First-principles data

[DFT-r2SCAN] trigonal Cu2MnN2 (P-3m1): magnetic moment = 0.57 μ_B/atom